{"formula": "AlN", "sg": "F-43m", "case": "+4.5% shear strain between [110] and [001]", "xc": "DFT (LDA)", "direction-averaged hole mass mh (harmonic mean) [mₑ]": 0.692, "strain-induced change in total energy [meV per atom]": 12.23, "stress in shear [GPa]": 8.523}
{"formula": "η-AuSn4", "sg": "Ccce", "case": "+4.5% shear strain between [100] and [010]", "xc": "DFT-r2SCAN", "average nearest-neighbor distance ⟨dNN⟩ [angstrom]": 2.880, "shortest Au–X distance (X in the first shell) [angstrom]": 2.876, "maximum first-shell bond length around gold [angstrom]": 2.921}
{"formula": "Al4Cu2Pt", "sg": "C2/m", "case": "same cell size and shape as CoCu2Al4", "xc": "r²SCAN+rVV10", "computed band gap [eV]": 0.00}
{"formula": "Mn6Te5S", "sg": "R3", "case": "-0.8% [11-20] uniaxial strain", "xc": "PBEsol+DMFT", "largest long-lived d-shell local moment in the paramagnetic state [μB]": 4.775, "largest unscreened (instantaneous) d-shell local moment [μB]": 4.798}
{"formula": "KScIn2Br6", "sg": "R3", "case": "at 1.5 GPa", "xc": "DFT-HSE06", "computed smallest direct gap [eV]": 3.492}
{"formula": "MoSbBi", "sg": "C2/m", "xc": "rev-vdW-DF2", "remark": "doubtful: it relaxed to a cell whose proportions differ from the given one's by over 8%", "E_form [eV atom⁻¹]": 0.08}
{"formula": "RuO4", "sg": "C2/c", "case": "at 1.5 GPa", "xc": "B1WC", "computed smallest direct gap [eV]": 3.539}
{"formula": "Ni10SeS7", "sg": "P1", "xc": "DFT-r2SCAN", "ρ [g/cm3]": 5.992, "average nearest-neighbor distance ⟨dNN⟩ [angstrom]": 2.168, "unit cell dimension a [angstrom]": 4.135, "length of lattice vector b [angstrom]": 6.011, "lattice parameter c [angstrom]": 10.21, "⟨d⟩ from the Ni site to its 6 NNs [angstrom]": 2.346}
{"formula": "CdK2GeTe4", "sg": "I-42m", "xc": "MACE-MPA-0 (machine-learned potential)", "remark": "without LO-TO splitting", "ω_max(Γ) [cm-1]": 194}
{"formula": "Al2NaS3I", "sg": "Cm", "xc": "DFT-PBEsol", "volume per atom [Å³/atom]": 26.2}
{"formula": "C5H5NO3S", "sg": "P21/c", "case": "6 GPa", "xc": "HSE06+D3(BJ)", "average electron effective mass [mₑ]": 1.49}
{"formula": "Ni2Co2Fe3Mn3", "sg": "P4mm", "case": "-1.5% (001) biaxial strain", "xc": "DFT-PBEsol", "remark": "doubtful", "volume per atom [Å³/atom]": 10.2}
{"formula": "fcc Rn", "xc": "rVV10", "compression modulus [GPa]": 7}
{"formula": "Sr2Ca2SiGe", "sg": "P-4m2", "case": "4.5 GPa", "xc": "SevenNet-0 (machine-learned potential)", "volume per atom [Å³/atom]": 30.3}
{"formula": "BaAgPS4", "sg": "I-4", "xc": "DFT-HSE06", "volume per atom [Å³/atom]": 30.0}
{"formula": "TiZr3Rh4", "sg": "Pmmm", "xc": "DFT-r2SCAN", "ρ [g/cm3]": 8.945, "average nearest-neighbor distance ⟨dNN⟩ [angstrom]": 2.717, "unit cell dimension a [angstrom]": 3.104, "length of lattice vector b [angstrom]": 4.608, "lattice parameter c [angstrom]": 9.516, "average distance from the Rh site to its first coordination shell [angstrom]": 2.916}
{"formula": "Sb2Al3PAs4", "sg": "Imm2", "xc": "MACE-MPA-0 (machine-learned potential)", "E_form [eV atom⁻¹]": -0.13}
{"formula": "Zn2HgS2Te", "sg": "P3m1", "xc": "Stillinger-Weber (force field)", "lowest optical-branch frequency at the BZ center (negative for an imaginary mode) [cm-1]": 27.63}
{"formula": "PdLaSi2", "sg": "Cmcm", "case": "+2.25% (001) biaxial strain", "xc": "CHGNet 0.3.0 (machine-learned potential)", "volume per atom [Å³/atom]": 20.1}
{"formula": "C8H18N2Te4", "sg": "C2/m", "xc": "DFT (LDA)", "average electron effective mass [mₑ]": 1.27}
{"formula": "SnAlCa6O2", "sg": "Fm-3m", "case": "-1.5% (001) biaxial strain", "xc": "SOGGA", "volume per atom [Å³/atom]": 21.5}
{"formula": "Li2MoF6", "sg": "P312", "xc": "OFR2", "magnetization M [μ_B/atom]": 0.22}
{"formula": "Pt2Zr2Se7Te", "sg": "P3m1", "case": "under +1.2% shear between [1-100] and [11-20]", "xc": "rev-vdW-DF2", "N(E) within ~0.4 eV of EF [states/eV per atom]": 0.289, "strain-induced change in total energy [meV per atom]": 0.475, "stress in shear [GPa]": 0.539}
{"formula": "Mn2Mg2S3Se", "sg": "Cm", "case": "+2% [001] uniaxial strain", "xc": "DFT-HSE06", "computed band gap [eV]": 3.02}
{"formula": "Co7Hf", "sg": "P-6m2", "xc": "DFT-PBEsol", "remark": "without LO-TO splitting", "ω_max(Γ) [cm-1]": 276}
{"formula": "Mo3VS8", "sg": "P-6m2", "case": "+1.5% biaxial strain in the (0001) plane", "xc": "vdW-DF2", "magnetization M [μ_B/atom]": 0.08}
{"formula": "tetragonal triuranium silicide", "xc": "DFT-r2SCAN", "N(E) within ~0.4 eV of EF [states/eV per atom]": 1.900}
{"formula": "PbGeTeO6", "sg": "P-6c2", "xc": "DFT-r2SCAN", "E_form [eV atom⁻¹]": -1.50}
{"formula": "CdGeS2", "sg": "P4/mmm", "xc": "DFT-r2SCAN", "N(E) within ~0.2 eV of EF [states/eV per atom]": 0.045, "Voigt–Reuss–Hill shear modulus [GPa]": 41.84, "Hill-averaged Young's modulus [GPa]": 106.0, "elastic constant C11 [GPa]": 131.1, "elastic constant C12 [GPa]": 61.87, "elastic constant C13 [GPa]": 35.06}
{"formula": "AlPd5", "sg": "Pmmn", "xc": "BLYP", "remark": "doubtful: it includes the strain energy of another functional's geometry", "E_form [eV atom⁻¹]": -0.39}
{"formula": "Ni3Cr", "sg": "Pmmm", "xc": "DFT-r2SCAN", "remark": "doubtful: it relaxed to a cell whose proportions differ from the given one's by over 8%", "volume per atom [Å³/atom]": 11.0}
{"formula": "Ga2Cr5Ti", "sg": "P-4m2", "case": "+3% [100] uniaxial strain", "xc": "DFT (LDA)", "computed band gap [eV]": 0.00}